Within r²SCAN, tetragonal LaAsO4 in I41/amd, No. 141 is found to have a 5d orbital population per La atom (occupied states) of 1.1, a centroid of the occupied La 5d PDOS (E_VBM = 0) of -2.48 eV, a 4f orbital population per La atom (occupied states) of 0.2, a centroid of the occupied La 4f PDOS (E_VBM = 0) of -1.49 eV, a 4s orbital population per As atom (occupied states) of 0.5 and a centroid of the occupied As 4s PDOS (E_VBM = 0) of -7.55 eV.
Within r²SCAN, LaY2Ir7Cu2 in R-3m is found to have a 5d orbital population per Ir atom (occupied states) of 8.0, a DOS-weighted average of E − E_F over occupied Ir 5d states of -3.00 eV, a 3d orbital population per Cu atom (occupied states) of 9.6 and a DOS-weighted average of E − E_F over occupied Cu 3d states of -3.09 eV.
Within r²SCAN, orthorhombic EuP6N12H4 in Fmm2, No. 42 is found to have a 2p orbital population per N atom (occupied states) of 3.8, a centroid of the occupied N 2p PDOS (E_VBM = 0) of -6.93 eV, a 1s orbital population per H atom (occupied states) of 0.2 and a centroid of the occupied H 1s PDOS (E_VBM = 0) of -10.12 eV.
orthorhombic AuRb5OBr2 in Cmcm, No. 63 was studied in r2SCAN+rVV10, where its 4p orbital population per Br atom (occupied states) equals 5.8 and its centroid of the occupied Br 4p PDOS (E_VBM = 0) equals -3.26 eV.
Within r²SCAN, hexagonal Cs2TeF6 in P63mc, No. 186 is found to have a 2p orbital population per F atom (occupied states) of 5.7 and a centroid of the occupied F 2p PDOS (E_VBM = 0) of -3.26 eV.
Rh6Zn5Ge in Cmmm was studied in r²SCAN, where its 4p orbital population per Ge atom (occupied states) equals 2.9 and its DOS-weighted average of E − E_F over occupied Ge 4p states equals -4.47 eV.
rhombohedral InSc2S in R3m, No. 160 was studied in r²SCAN, where its 3p orbital population per S atom (occupied states) equals 4.7 and its DOS-weighted average of E − E_F over occupied S 3p states equals -5.41 eV.
monoclinic CsHSO4 was studied in r²SCAN, where its 5p orbital population per Cs atom (occupied states) equals 6.0, its centroid of the occupied Cs 5p PDOS (E_VBM = 0) equals -5.54 eV, its 1s orbital population per H atom (occupied states) equals 0.4, its centroid of the occupied H 1s PDOS (E_VBM = 0) equals -8.21 eV, its 3p orbital population per S atom (occupied states) equals 1.3 and its centroid of the occupied S 3p PDOS (E_VBM = 0) equals -5.90 eV.
Within r²SCAN, BaLaAgSi3 in Fmmm is found to have a 5p orbital population per Ba atom (occupied states) of 6.0, a DOS-weighted average of E − E_F over occupied Ba 5p states of -13.65 eV, a 5d orbital population per La atom (occupied states) of 2.2, a DOS-weighted average of E − E_F over occupied La 5d states of -2.27 eV, a 4f orbital population per La atom (occupied states) of 0.1 and a DOS-weighted average of E − E_F over occupied La 4f states of -1.89 eV.
Within r²SCAN, tetragonal Ga2MnV in P4/mmm, No. 123 is found to have a 3d orbital population per V atom (occupied states) of 4.0, a DOS-weighted average of E − E_F over occupied V 3d states of -1.79 eV, a 3d orbital population per Mn atom (occupied states) of 5.6, a DOS-weighted average of E − E_F over occupied Mn 3d states of -2.89 eV, a 4s orbital population per Ga atom (occupied states) of 1.1 and a DOS-weighted average of E − E_F over occupied Ga 4s states of -7.31 eV.
Within r2SCAN+rVV10, orthorhombic Ag2NaCl5 in Cmcm, No. 63 is found to have a 4d orbital population per Ag atom (occupied states) of 9.5, a centroid of the occupied Ag 4d PDOS (E_VBM = 0) of -3.27 eV, a 3p orbital population per Cl atom (occupied states) of 5.5 and a centroid of the occupied Cl 3p PDOS (E_VBM = 0) of -2.45 eV.
tetragonal Bi5InSr8 in I-4, No. 82 was studied in r2SCAN+rVV10, where its 6p orbital population per Bi atom (occupied states) equals 4.8 and its DOS-weighted average of E − E_F over occupied Bi 6p states equals -1.31 eV.
C13H20N2O5 in C2/c was studied in r2SCAN+rVV10, where its 2p orbital population per C atom (occupied states) equals 2.7, its centroid of the occupied C 2p PDOS (E_VBM = 0) equals -4.86 eV, its 1s orbital population per H atom (occupied states) equals 0.7, its centroid of the occupied H 1s PDOS (E_VBM = 0) equals -5.15 eV, its 2p orbital population per O atom (occupied states) equals 4.5 and its centroid of the occupied O 2p PDOS (E_VBM = 0) equals -3.54 eV.
Within r²SCAN, trigonal Sn2Ti3ScC2 in P3m1, No. 156 is found to have a 5p orbital population per Sn atom (occupied states) of 2.9, a 2p orbital population per C atom (occupied states) of 3.4 and a DOS-weighted average of E − E_F over occupied C 2p states of -3.31 eV.
Within r²SCAN, monoclinic PdY4PS2 in P2/m, No. 10 is found to have a 4d orbital population per Y atom (occupied states) of 2.0, a DOS-weighted average of E − E_F over occupied Y 4d states of -3.12 eV, a 4d orbital population per Pd atom (occupied states) of 9.3, a DOS-weighted average of E − E_F over occupied Pd 4d states of -3.53 eV, a 3p orbital population per P atom (occupied states) of 4.0 and a DOS-weighted average of E − E_F over occupied P 3p states of -3.10 eV.
Within r2SCAN+rVV10, ZnMoO4 in C2/c is found to have a 3d orbital population per Zn atom (occupied states) of 9.9, a centroid of the occupied Zn 3d PDOS (E_VBM = 0) of -4.20 eV, a 4d orbital population per Mo atom (occupied states) of 3.3, a centroid of the occupied Mo 4d PDOS (E_VBM = 0) of -4.16 eV, a 2p orbital population per O atom (occupied states) of 4.9 and a centroid of the occupied O 2p PDOS (E_VBM = 0) of -2.56 eV.
Within r2SCAN+U, MnAsO4 in Pnma is found to have a 2p orbital population per O atom (occupied states) of 5.0 and a centroid of the occupied O 2p PDOS (E_VBM = 0) of -3.15 eV.
Within r²SCAN, Ta4SnB3 in P63/mmc is found to have a 2p orbital population per B atom (occupied states) of 2.5 and a DOS-weighted average of E − E_F over occupied B 2p states of -3.39 eV.
Within r²SCAN, orthorhombic BaGe2O2N2 in Pbcn, No. 60 is found to have a 2p orbital population per O atom (occupied states) of 5.2, a centroid of the occupied O 2p PDOS (E_VBM = 0) of -1.61 eV, a 2p orbital population per N atom (occupied states) of 4.4 and a centroid of the occupied N 2p PDOS (E_VBM = 0) of -2.72 eV.
orthorhombic BeHgTe2 in Pmc21, No. 26 was studied in r2SCAN+rVV10, where its 5d orbital population per Hg atom (occupied states) equals 10, its centroid of the occupied Hg 5d PDOS (E_VBM = 0) equals -7.27 eV, its 5s orbital population per Te atom (occupied states) equals 1.6, its centroid of the occupied Te 5s PDOS (E_VBM = 0) equals -11.63 eV, its 5p orbital population per Te atom (occupied states) equals 4.5 and its centroid of the occupied Te 5p PDOS (E_VBM = 0) equals -2.90 eV.
Sc2MgInN in P4/mmm was studied in r²SCAN, where its 2p orbital population per N atom (occupied states) equals 4.5 and its DOS-weighted average of E − E_F over occupied N 2p states equals -4.17 eV.
Within r²SCAN, tetragonal ZnRh6Mn in P4/mmm, No. 123 is found to have a 3d orbital population per Mn atom (occupied states) of 5.5, a DOS-weighted average of E − E_F over occupied Mn 3d states of -2.74 eV, a 4d orbital population per Rh atom (occupied states) of 8.3, a DOS-weighted average of E − E_F over occupied Rh 4d states of -2.66 eV, a 3d orbital population per Zn atom (occupied states) of 10 and a DOS-weighted average of E − E_F over occupied Zn 3d states of -7.01 eV.
Ni2IrCu2Zn2 in C2/m was studied in r²SCAN, where its 3d orbital population per Zn atom (occupied states) equals 10 and its DOS-weighted average of E − E_F over occupied Zn 3d states equals -7.60 eV.
orthorhombic AlGaCa3Ge2 in Imm2, No. 44 was studied in r²SCAN, where its 4s orbital population per Ga atom (occupied states) equals 1.2, its DOS-weighted average of E − E_F over occupied Ga 4s states equals -7.05 eV, its 4p orbital population per Ga atom (occupied states) equals 2.7, its DOS-weighted average of E − E_F over occupied Ga 4p states equals -2.86 eV, its 3p orbital population per Al atom (occupied states) equals 2.5 and its DOS-weighted average of E − E_F over occupied Al 3p states equals -3.08 eV.
tetragonal GaAu3Mg4 in P4/mmm, No. 123 was studied in r²SCAN, where its 5d orbital population per Au atom (occupied states) equals 9.8, its DOS-weighted average of E − E_F over occupied Au 5d states equals -5.13 eV, its 4s orbital population per Ga atom (occupied states) equals 1.6, its DOS-weighted average of E − E_F over occupied Ga 4s states equals -6.05 eV, its 4p orbital population per Ga atom (occupied states) equals 2.9 and its DOS-weighted average of E − E_F over occupied Ga 4p states equals -3.02 eV.
FrYZnTe3 in Cmcm was studied in r2SCAN+rVV10, where its 4d orbital population per Y atom (occupied states) equals 1.9, its 3d orbital population per Zn atom (occupied states) equals 10, its centroid of the occupied Zn 3d PDOS (E_VBM = 0) equals -6.91 eV, its 5s orbital population per Te atom (occupied states) equals 1.8, its centroid of the occupied Te 5s PDOS (E_VBM = 0) equals -10.58 eV and its 5p orbital population per Te atom (occupied states) equals 4.9.
Within r2SCAN+rVV10, orthorhombic In5As3S3 in Pmm2, No. 25 is found to have a 5s orbital population per In atom (occupied states) of 1.0, a centroid of the occupied In 5s PDOS (E_VBM = 0) of -6.11 eV, a 5p orbital population per In atom (occupied states) of 1.6, a 4s orbital population per As atom (occupied states) of 1.5, a centroid of the occupied As 4s PDOS (E_VBM = 0) of -10.65 eV and a 4p orbital population per As atom (occupied states) of 3.8.
tetragonal ZnNi4Ti5 in P4/mmm, No. 123 was studied in r²SCAN, where its 3d orbital population per Ti atom (occupied states) equals 3.0, its DOS-weighted average of E − E_F over occupied Ti 3d states equals -2.06 eV, its 3d orbital population per Ni atom (occupied states) equals 8.8, its DOS-weighted average of E − E_F over occupied Ni 3d states equals -2.52 eV, its 3d orbital population per Zn atom (occupied states) equals 9.9 and its DOS-weighted average of E − E_F over occupied Zn 3d states equals -7.22 eV.
monoclinic Ru11RhBa20O48 in Pm, No. 6 was studied in r²SCAN, where its 5p orbital population per Ba atom (occupied states) equals 5.9, its DOS-weighted average of E − E_F over occupied Ba 5p states equals -12.25 eV, its 4d orbital population per Rh atom (occupied states) equals 7.2, its DOS-weighted average of E − E_F over occupied Rh 4d states equals -2.86 eV, its 4d orbital population per Ru atom (occupied states) equals 5.6 and its DOS-weighted average of E − E_F over occupied Ru 4d states equals -4.79 eV.
cubic BeHg3Te4 in P-43m, No. 215 was studied in r2SCAN+rVV10, where its 5d orbital population per Hg atom (occupied states) equals 10, its centroid of the occupied Hg 5d PDOS (E_VBM = 0) equals -6.94 eV, its 5s orbital population per Te atom (occupied states) equals 1.8, its centroid of the occupied Te 5s PDOS (E_VBM = 0) equals -11.26 eV, its 5p orbital population per Te atom (occupied states) equals 4.7 and its centroid of the occupied Te 5p PDOS (E_VBM = 0) equals -2.48 eV.
monoclinic Cm3Re2O10 in C2/m, No. 12 was studied in r²SCAN, where its Cm 6d PDOS per atom integrated over occupied states equals 1.1, its centroid of the occupied Cm 6d PDOS (VBM set to zero) equals -4.75 eV, its Cm 5f PDOS per atom integrated over occupied states equals 7.1, its centroid of the occupied Cm 5f PDOS (VBM set to zero) equals -2.19 eV, its 5d orbital population per Re atom (occupied states) equals 4.2 and its centroid of the occupied Re 5d PDOS (E_VBM = 0) equals -5.78 eV.
rhombohedral Sn4Pt2Pd in R-3m, No. 166 was studied in r²SCAN, where its 4d orbital population per Pd atom (occupied states) equals 9.3, its DOS-weighted average of E − E_F over occupied Pd 4d states equals -3.35 eV, its 5d orbital population per Pt atom (occupied states) equals 9.0, its DOS-weighted average of E − E_F over occupied Pt 5d states equals -3.93 eV, its 5s orbital population per Sn atom (occupied states) equals 1.5 and its DOS-weighted average of E − E_F over occupied Sn 5s states equals -7.53 eV.